Relaxed structures from a DFT study of CH3CH(CH3)NCHCH3 adsorbed on Al-terminated Ni2Al3(10-11)

They can include metastable forms and reference structures, such as a clean host or a free molecule. Learned potentials proposed many of the starting structures, and made any amorphous part.

A slab (Al60C5H11NNi30), relaxed in rev-vdW-DF2 with the first 50 atoms held:
107
Lattice="11.7163 0 0 -5.5533 10.3166 0 0 0 25" pbc="T T F"
Al 5.361 1.13 6
Al 1.908 3.193 6
Al -1.546 5.256 6
Al 6.716 7.32 6
Al 3.262 9.383 6
Al 2.685 0.572 6.107
Al 8.154 1.882 6.054
Al -0.769 2.635 6.107
Al 4.7 3.946 6.054
Al 7.493 4.698 6.107
Al 1.246 6.009 6.054
Al 4.039 6.762 6.107
Al -2.208 8.072 6.054
Al 0.585 8.825 6.107
Al 6.055 10.136 6.054
Ni 9.837 0.777 7.418
Ni 6.383 2.841 7.418
Ni 2.929 4.904 7.418
Ni -0.524 6.967 7.418
Ni -3.978 9.031 7.418
Ni 7.162 0.221 7.528
Ni 3.708 2.284 7.528
Ni 0.254 4.348 7.528
Ni -3.2 6.411 7.528
Ni 5.063 8.474 7.528
Al 2.598 0.427 8.839
Al -0.856 2.49 8.839
Al 7.407 4.553 8.839
Al 3.953 6.617 8.839
Al 0.499 8.68 8.839
Al 5.391 1.179 8.892
Al 8.184 1.932 8.946
Al 1.937 3.243 8.892
Al 4.73 3.995 8.946
Al -1.517 5.306 8.892
Al 1.276 6.059 8.946
Al 6.746 7.369 8.892
Al -2.178 8.122 8.946
Al 3.292 9.433 8.892
Al 6.085 10.185 8.946
Ni 7.074 0.074 10.257
Ni 3.62 2.138 10.257
Ni 0.166 4.201 10.257
Ni -3.287 6.264 10.257
Ni 4.975 8.328 10.257
Ni 0.945 1.582 10.366
Ni 9.207 3.645 10.366
Ni 5.753 5.708 10.366
Ni 2.299 7.771 10.366
Ni -1.155 9.835 10.366
Al 8.091 1.801 11.632
Al 4.655 3.871 11.648
Al 2.615 0.44 11.701
Al -0.84 2.517 11.704
Al 7.418 4.582 11.721
Al 1.177 5.92 11.657
Al 6.797 7.445 11.684
Al -2.25 7.98 11.686
Al 0.497 8.691 11.711
Al 3.308 9.474 11.747
Al 5.996 10.046 11.651
Al 5.409 1.221 11.787
Al 1.966 3.287 11.751
Al -1.512 5.348 11.796
Al 3.994 6.657 11.751
Ni 0.85 1.428 13.137
Ni 2.198 7.597 13.143
Ni 9.885 0.833 13.228
Ni 9.093 3.455 13.162
Ni -1.261 9.656 13.235
Ni 6.444 2.938 13.303
Ni 2.95 4.976 13.259
Ni 5.651 5.504 13.268
Ni -0.51 7.045 13.291
Ni -3.929 9.134 13.257
Al 6.498 7.449 14.304
Al 8.008 1.573 14.397
Al 4.487 3.628 14.418
Al 3.362 9.29 14.434
Al 2.723 0.688 14.457
Al 5.372 1.101 14.495
Al -0.778 2.6 14.47
Al 1.803 3.224 14.452
Al 7.592 4.817 14.481
Al -1.433 5.138 14.519
Al 1.127 5.862 14.48
Al 0.663 8.877 14.462
Al 5.975 10.02 14.48
Al 3.98 6.719 14.557
Al -2.367 7.896 14.553
N -2.836 5.41 15.927
C -2.71 6.865 16.308
H 9.192 3.45 16.553
H -1.738 6.979 16.831
H 6.898 7.17 16.858
H 6.783 3.975 16.98
C 8.928 4.405 17.053
C -3.802 7.41 17.226
H -3.735 8.51 17.284
H -0.713 4.831 17.561
C 7.571 4.177 17.727
C -1.684 4.696 18.064
H 7.25 5.033 18.334
H -3.738 7.023 18.256
H 7.627 3.293 18.382
H -1.897 5.593 18.663
H -1.588 3.845 18.755

A slab (Al60C5H11NNi30), relaxed in rev-vdW-DF2 with the first 50 atoms held:
107
Lattice="11.7163 0 0 -5.5533 10.3166 0 0 0 25" pbc="T T F"
Al 5.361 1.13 6
Al 1.908 3.193 6
Al -1.546 5.256 6
Al 6.716 7.32 6
Al 3.262 9.383 6
Al 2.685 0.572 6.107
Al 8.154 1.882 6.054
Al -0.769 2.635 6.107
Al 4.7 3.946 6.054
Al 7.493 4.698 6.107
Al 1.246 6.009 6.054
Al 4.039 6.762 6.107
Al -2.208 8.072 6.054
Al 0.585 8.825 6.107
Al 6.055 10.136 6.054
Ni 9.837 0.777 7.418
Ni 6.383 2.841 7.418
Ni 2.929 4.904 7.418
Ni -0.524 6.967 7.418
Ni -3.978 9.031 7.418
Ni 7.162 0.221 7.528
Ni 3.708 2.284 7.528
Ni 0.254 4.348 7.528
Ni -3.2 6.411 7.528
Ni 5.063 8.474 7.528
Al 2.598 0.427 8.839
Al -0.856 2.49 8.839
Al 7.407 4.553 8.839
Al 3.953 6.617 8.839
Al 0.499 8.68 8.839
Al 5.391 1.179 8.892
Al 8.184 1.932 8.946
Al 1.937 3.243 8.892
Al 4.73 3.995 8.946
Al -1.517 5.306 8.892
Al 1.276 6.059 8.946
Al 6.746 7.369 8.892
Al -2.178 8.122 8.946
Al 3.292 9.433 8.892
Al 6.085 10.185 8.946
Ni 7.074 0.074 10.257
Ni 3.62 2.138 10.257
Ni 0.166 4.201 10.257
Ni -3.287 6.264 10.257
Ni 4.975 8.328 10.257
Ni 0.945 1.582 10.366
Ni 9.207 3.645 10.366
Ni 5.753 5.708 10.366
Ni 2.299 7.771 10.366
Ni -1.155 9.835 10.366
Al -2.272 8.01 11.649
Al 6.005 10.075 11.645
Al 2.583 0.444 11.716
Al 8.091 1.78 11.664
Al 4.677 3.866 11.653
Al -1.474 5.389 11.667
Al 1.217 5.91 11.656
Al 3.981 6.612 11.718
Al 0.523 8.729 11.717
Al 3.335 9.468 11.734
Al 5.402 1.228 11.768
Al -0.804 2.536 11.763
Al 1.982 3.266 11.792
Al 7.419 4.623 11.771
Al 6.75 7.43 11.78
Ni 9.11 3.489 13.04
Ni 9.869 0.847 13.208
Ni -0.453 7.069 13.201
Ni 2.211 7.601 13.162
Ni -1.269 9.662 13.217
Ni 0.752 1.394 13.349
Ni 6.453 2.902 13.263
Ni 2.97 4.985 13.3
Ni 5.664 5.457 13.34
Ni -3.92 9.123 13.289
Al -1.47 5.222 14.271
Al 2.773 0.771 14.424
Al 4.448 3.526 14.383
Al 4.131 6.904 14.437
Al -2.328 7.788 14.43
Al 3.165 9.422 14.406
Al 5.811 9.742 14.377
Al 5.47 1.062 14.461
Al 1.65 3.275 14.486
Al 1.131 5.876 14.48
Al 6.824 7.205 14.478
Al 0.594 8.824 14.505
Al 8.101 1.732 14.569
Al -1.074 2.617 14.72
Al 7.602 4.553 14.691
N 9.093 2.464 16.127
C 8.293 3.7 16.48
H 9.599 0.542 16.727
H 7.361 3.352 16.969
H -1.723 4.957 17.044
C 9.401 1.505 17.244
H -0.192 2.021 17.317
C 8.997 4.67 17.428
H 8.41 5.597 17.53
H 7.313 1.001 17.618
C 10.683 1.847 18.009
C 8.221 1.265 18.182
H 9.145 4.259 18.441
H -1.142 2.741 18.636
H 10.962 1.005 18.662
H 8.003 2.147 18.803
H 8.453 0.428 18.857

A slab (Al60C5H11NNi30), relaxed in rev-vdW-DF2 with the first 50 atoms held:
107
Lattice="11.7163 0 0 -5.5533 10.3166 0 0 0 25" pbc="T T F"
Al 5.361 1.13 6
Al 1.908 3.193 6
Al -1.546 5.256 6
Al 6.716 7.32 6
Al 3.262 9.383 6
Al 2.685 0.572 6.107
Al 8.154 1.882 6.054
Al -0.769 2.635 6.107
Al 4.7 3.946 6.054
Al 7.493 4.698 6.107
Al 1.246 6.009 6.054
Al 4.039 6.762 6.107
Al -2.208 8.072 6.054
Al 0.585 8.825 6.107
Al 6.055 10.136 6.054
Ni 9.837 0.777 7.418
Ni 6.383 2.841 7.418
Ni 2.929 4.904 7.418
Ni -0.524 6.967 7.418
Ni -3.978 9.031 7.418
Ni 7.162 0.221 7.528
Ni 3.708 2.284 7.528
Ni 0.254 4.348 7.528
Ni -3.2 6.411 7.528
Ni 5.063 8.474 7.528
Al 2.598 0.427 8.839
Al -0.856 2.49 8.839
Al 7.407 4.553 8.839
Al 3.953 6.617 8.839
Al 0.499 8.68 8.839
Al 5.391 1.179 8.892
Al 8.184 1.932 8.946
Al 1.937 3.243 8.892
Al 4.73 3.995 8.946
Al -1.517 5.306 8.892
Al 1.276 6.059 8.946
Al 6.746 7.369 8.892
Al -2.178 8.122 8.946
Al 3.292 9.433 8.892
Al 6.085 10.185 8.946
Ni 7.074 0.074 10.257
Ni 3.62 2.138 10.257
Ni 0.166 4.201 10.257
Ni -3.287 6.264 10.257
Ni 4.975 8.328 10.257
Ni 0.945 1.582 10.366
Ni 9.207 3.645 10.366
Ni 5.753 5.708 10.366
Ni 2.299 7.771 10.366
Ni -1.155 9.835 10.366
Al 4.639 3.865 11.629
Al 1.2 5.936 11.649
Al 2.595 0.432 11.709
Al 5.404 1.225 11.742
Al 8.091 1.787 11.658
Al -0.838 2.505 11.697
Al 7.421 4.578 11.7
Al -1.488 5.353 11.745
Al 3.959 6.636 11.709
Al -2.278 7.983 11.657
Al 3.35 9.497 11.696
Al 6.015 10.044 11.678
Al 1.955 3.284 11.786
Al 6.746 7.406 11.813
Al 0.543 8.731 11.765
Ni 9.117 3.5 13.117
Ni -1.262 9.656 13.149
Ni 9.87 0.89 13.242
Ni 0.839 1.404 13.23
Ni 6.438 2.894 13.229
Ni 5.639 5.512 13.164
Ni -0.501 7.032 13.249
Ni 2.99 4.993 13.298
Ni 2.198 7.583 13.271
Ni -3.971 9.106 13.307
Al 2.95 9.572 14.311
Al 2.78 0.645 14.449
Al 5.52 1.003 14.417
Al 4.542 3.597 14.385
Al -1.639 5.279 14.445
Al 1.044 5.701 14.421
Al 4.127 6.875 14.438
Al 8.11 1.829 14.524
Al -0.741 2.741 14.459
Al 1.903 3.169 14.5
Al 7.489 4.668 14.466
Al -2.331 7.91 14.476
Al 5.869 9.962 14.509
Al 6.823 7.197 14.56
Al 0.487 8.734 14.605
N 5.38 7.487 15.904
C 5.361 8.952 16.235
H 4.984 5.538 16.519
H 4.334 9.244 16.548
C 5.18 6.504 17.035
H -4.358 9.066 17.129
H 3.048 6.953 17.218
H 7.318 6.137 17.297
C 6.326 9.395 17.34
H 0.173 0.18 17.397
C 6.412 6.258 17.912
C 3.939 6.837 17.859
H 6.05 9.027 18.341
H 4.068 7.768 18.43
H 6.269 5.326 18.48
H 3.735 6.026 18.574
H 6.588 7.067 18.632

A slab (Al60C5H11NNi30), relaxed in rev-vdW-DF2 with the first 50 atoms held:
107
Lattice="11.7163 0 0 -5.5533 10.3166 0 0 0 25" pbc="T T F"
Al 5.361 1.13 6
Al 1.908 3.193 6
Al -1.546 5.256 6
Al 6.716 7.32 6
Al 3.262 9.383 6
Al 2.685 0.572 6.107
Al 8.154 1.882 6.054
Al -0.769 2.635 6.107
Al 4.7 3.946 6.054
Al 7.493 4.698 6.107
Al 1.246 6.009 6.054
Al 4.039 6.762 6.107
Al -2.208 8.072 6.054
Al 0.585 8.825 6.107
Al 6.055 10.136 6.054
Ni 9.837 0.777 7.418
Ni 6.383 2.841 7.418
Ni 2.929 4.904 7.418
Ni -0.524 6.967 7.418
Ni -3.978 9.031 7.418
Ni 7.162 0.221 7.528
Ni 3.708 2.284 7.528
Ni 0.254 4.348 7.528
Ni -3.2 6.411 7.528
Ni 5.063 8.474 7.528
Al 2.598 0.427 8.839
Al -0.856 2.49 8.839
Al 7.407 4.553 8.839
Al 3.953 6.617 8.839
Al 0.499 8.68 8.839
Al 5.391 1.179 8.892
Al 8.184 1.932 8.946
Al 1.937 3.243 8.892
Al 4.73 3.995 8.946
Al -1.517 5.306 8.892
Al 1.276 6.059 8.946
Al 6.746 7.369 8.892
Al -2.178 8.122 8.946
Al 3.292 9.433 8.892
Al 6.085 10.185 8.946
Ni 7.074 0.074 10.257
Ni 3.62 2.138 10.257
Ni 0.166 4.201 10.257
Ni -3.287 6.264 10.257
Ni 4.975 8.328 10.257
Ni 0.945 1.582 10.366
Ni 9.207 3.645 10.366
Ni 5.753 5.708 10.366
Ni 2.299 7.771 10.366
Ni -1.155 9.835 10.366
Al 4.67 3.873 11.646
Al 1.222 5.923 11.648
Al 2.58 0.45 11.72
Al 5.402 1.235 11.733
Al 8.093 1.776 11.67
Al -1.465 5.382 11.67
Al 3.975 6.612 11.714
Al -2.28 7.999 11.656
Al 0.53 8.726 11.716
Al 5.996 10.076 11.655
Al -0.802 2.53 11.768
Al 1.987 3.276 11.78
Al 7.421 4.617 11.758
Al 6.745 7.418 11.794
Al 3.329 9.465 11.768
Ni 9.119 3.487 13.034
Ni 6.432 2.901 13.211
Ni -0.467 7.081 13.199
Ni 2.201 7.587 13.213
Ni -1.264 9.678 13.161
Ni 9.852 0.872 13.274
Ni 0.766 1.386 13.342
Ni 2.985 4.999 13.288
Ni 5.68 5.453 13.344
Ni -3.928 9.104 13.304
Al -1.608 5.316 14.279
Al 2.765 0.718 14.441
Al 5.439 1.065 14.403
Al 4.474 3.549 14.381
Al 1.055 5.767 14.43
Al 4.17 6.933 14.423
Al 5.802 9.718 14.386
Al 1.762 3.234 14.48
Al 6.901 7.137 14.492
Al -2.269 7.91 14.48
Al 0.582 8.835 14.501
Al 3.146 9.446 14.457
Al 8.041 1.769 14.602
Al -0.946 2.678 14.674
Al 7.632 4.434 14.695
N 8.236 2.999 16.127
C 9.709 2.95 16.464
H 6.295 3.357 16.767
H -1.7 3.933 16.877
H 9.764 0.866 17.141
H 6.819 0.938 17.261
C 7.252 3.079 17.26
H -0.505 1.821 17.535
C 10.111 1.863 17.464
H 7.744 5.159 17.7
C 6.965 1.758 17.982
C 7.598 4.205 18.232
H 9.732 2.033 18.485
H 6.036 1.859 18.566
H 7.766 1.468 18.674
H 8.517 3.986 18.796
H 6.782 4.341 18.957

A slab (Al60C5H11NNi30), relaxed in rev-vdW-DF2 with the first 50 atoms held:
107
Lattice="11.7163 0 0 -5.5533 10.3166 0 0 0 25" pbc="T T F"
Al 5.361 1.13 6
Al 1.908 3.193 6
Al -1.546 5.256 6
Al 6.716 7.32 6
Al 3.262 9.383 6
Al 2.685 0.572 6.107
Al 8.154 1.882 6.054
Al -0.769 2.635 6.107
Al 4.7 3.946 6.054
Al 7.493 4.698 6.107
Al 1.246 6.009 6.054
Al 4.039 6.762 6.107
Al -2.208 8.072 6.054
Al 0.585 8.825 6.107
Al 6.055 10.136 6.054
Ni 9.837 0.777 7.418
Ni 6.383 2.841 7.418
Ni 2.929 4.904 7.418
Ni -0.524 6.967 7.418
Ni -3.978 9.031 7.418
Ni 7.162 0.221 7.528
Ni 3.708 2.284 7.528
Ni 0.254 4.348 7.528
Ni -3.2 6.411 7.528
Ni 5.063 8.474 7.528
Al 2.598 0.427 8.839
Al -0.856 2.49 8.839
Al 7.407 4.553 8.839
Al 3.953 6.617 8.839
Al 0.499 8.68 8.839
Al 5.391 1.179 8.892
Al 8.184 1.932 8.946
Al 1.937 3.243 8.892
Al 4.73 3.995 8.946
Al -1.517 5.306 8.892
Al 1.276 6.059 8.946
Al 6.746 7.369 8.892
Al -2.178 8.122 8.946
Al 3.292 9.433 8.892
Al 6.085 10.185 8.946
Ni 7.074 0.074 10.257
Ni 3.62 2.138 10.257
Ni 0.166 4.201 10.257
Ni -3.287 6.264 10.257
Ni 4.975 8.328 10.257
Ni 0.945 1.582 10.366
Ni 9.207 3.645 10.366
Ni 5.753 5.708 10.366
Ni 2.299 7.771 10.366
Ni -1.155 9.835 10.366
Al 8.108 1.794 11.645
Al 4.653 3.861 11.649
Al 1.188 5.92 11.621
Al -2.263 7.991 11.636
Al 6.007 10.045 11.635
Al 2.628 0.444 11.708
Al -0.862 2.512 11.712
Al 1.962 3.284 11.746
Al 7.413 4.564 11.713
Al 3.98 6.663 11.741
Al 0.496 8.686 11.687
Al 5.419 1.216 11.772
Al -1.502 5.343 11.774
Al 6.768 7.406 11.796
Al 3.311 9.469 11.785
Ni 0.869 1.456 13.093
Ni 9.073 3.446 13.237
Ni 2.947 4.933 13.225
Ni 5.623 5.562 13.239
Ni 2.19 7.57 13.16
Ni -1.246 9.641 13.201
Ni 9.894 0.832 13.305
Ni 6.444 2.906 13.274
Ni -0.499 7.056 13.259
Ni -3.925 9.112 13.25
Al 7.954 1.486 14.411
Al 4.56 3.69 14.43
Al 1.046 5.706 14.37
Al -2.408 7.787 14.415
Al 0.704 8.928 14.411
Al 6.055 10.081 14.421
Al 2.703 0.601 14.477
Al 5.309 1.119 14.481
Al -0.708 2.713 14.459
Al 1.915 3.142 14.464
Al 7.511 4.801 14.457
Al -1.578 5.24 14.483
Al 3.904 6.59 14.543
Al 3.422 9.224 14.522
Al 6.62 7.389 14.558
N 4.086 7.844 15.995
C 5.553 7.876 16.312
H 2.133 8.132 16.628
H 5.826 8.903 16.653
H 2.744 5.747 17.142
C 3.099 7.903 17.128
H 5.747 5.863 17.157
C 6.015 6.905 17.405
H 7.113 6.947 17.487
H 3.458 10.014 17.519
C 2.875 6.575 17.86
C 3.389 9.064 18.074
H 5.605 7.133 18.402
H 3.695 6.31 18.537
H 1.952 6.641 18.456
H 4.327 8.922 18.629
H 2.574 9.162 18.807
